Calculated properties

Within r2SCAN, NaAgCO3 (P63/mmc) is found to have a mean atomic volume of 12 A^3/atom.